Computed values

Decohesion at a (001) layer of interstitial boron atoms in tetragonal molybdenum disilicide (I4/mmm) (C11b structure, 2.44 B per nm² or 1 per 4 primitive cells of the plane, charge-neutral cell, cleaved between atomic planes 1.33 Å apart, Si-terminated on both sides) was studied in RPBE on rescaled r2SCAN geometries (remark: not checked against measurements), where its change in relaxed cleavage energy per boron atom (energy of segregation from the crystal to the cleaved surface, negative means embrittlement) equals -2.28 eV, its relative shift of the relaxed separation work from the pure-crystal value equals -20.1 % and its relaxed cleavage energy (sum over both faces) equals 3.47 J/m².